First-principles data

1. orthorhombic Cs₃Cu₃Mg₂ZnTe₆ in Imm2: HSE06 calculated lowest direct bandgap 2.18 eV, calculated E_g (with SOC) 1.96 eV